Computed values

crystal, symmetry, case, functional, result
triclinic Re-Ru-Pd compound Re2Ru3Pd3, No. 2, "Au on the Ru site (Au_Ru) (next to 5 Pd, 3 Re and 4 Ru), 1 out of 12", DFT-PBE, density of states within about 0.4 eV of the Fermi level 1.075 states/eV per atom
fcc Co, -, "substitutional Al impurity (Al_Co), 1 out of 27", DFT-PBEsol, density of states within about 0.4 eV of the Fermi level 1.111 states/eV per atom; spin polarisation near the Fermi level -59.11 %; net spin moment of the cell 40.75 μB; largest spin moment on one atom 1.637 μB
cubic PdSbSe, No. 198, "Br on the Se site (Br_Se), 1 out of 8", DFT-PBEsol, density of states within about 0.4 eV of the Fermi level 0.375 states/eV per atom
rhombohedral Y-Pd compound Y3Pd4, No. 148, "Au on the Pd site (Au_Pd) (site 2 of 3), x_Au = 6.25%", revTPSS, density of states within about 0.4 eV of the Fermi level 0.538 states/eV per atom
hexagonal MoCrC2 (molybdenum chromium carbide), No. 194, -, DFT-PBE, density of states within about 0.4 eV of the Fermi level 0.372 states/eV per atom
tetragonal CoNiSi4 (cobalt nickel silicide), No. 141, -, DFT-PBEsol, density of states within about 0.4 eV of the Fermi level 0.203 states/eV per atom
hexagonal WP (tungsten phosphide), No. 187, -, vdW-DF-C09, density of states within about 0.4 eV of the Fermi level 0.373 states/eV per atom
trigonal Ga3P2Sb, No. 156, "Zn on the Ga site (Zn_Ga) (next to 4 P), x_Zn = 16.7%", DFT-PBE, density of states within about 0.4 eV of the Fermi level 0.166 states/eV per atom
tetragonal TaZr2C2N, No. 139, "W on the Zr site (W_Zr), 1 out of 10", TPSS, density of states within about 0.4 eV of the Fermi level 0.295 states/eV per atom
trigonal Pd6GeSi2, No. 157, -, DFT-PBEsol, density of states within about 0.4 eV of the Fermi level 0.211 states/eV per atom
orthorhombic TiSe (titanium selenide), No. 62, "Sn on the Ti site (Sn_Ti), x_Sn = 6.25%", DFT-r2SCAN, density of states within about 0.4 eV of the Fermi level 0.560 states/eV per atom
rhombohedral Hf2CN, No. 166, "Sn on the Hf site (Sn_Hf), x_Sn = 12.5%", DFT-PBE, density of states within about 0.4 eV of the Fermi level 0.280 states/eV per atom